LC-ωPBE-D3(BJ)/SMD//B3LYP-D4 predicts that Si-O scission by HF(aq) in SiF3-OHf(OH)3 (Hf silicate cluster) (3 further explicit waters, etchant at 1 mol/L, associative path) (remark: this method missed its lab check; in ωB97M-V/SMD it lies below a neighboring minimum, so is no barrier from that side; includes the metal's uptake of water; the metal may hold too few waters; forms with a further bridge, which can be much lower, were left out) has a free energy of the H-transfer transition state TS4 relative to the isolated reactants at 25 °C of -62.6 kJ mol⁻¹.

r2SCAN on r2SCAN+rVV10 geometries predicts that a Cl atom (bonded to 3 Pt of the surface) of the adsorbed product of the step TiCl4 → TiCl3* + Cl* on bare Pt(111) (coverage 0.94 per nm²) (remark: the program warned about the relaxation's electronic state; the product may have lower forms) has a ground-state Bader charge of Cl of -0.30 e, an atoms-in-molecules (AIM) charge on Cl with the core vacancy present and its charge counted of 0.04 e and a ΔN_Bader of the adsorbate (core-hole state minus ground state, overestimates charge transfer) of 0.70.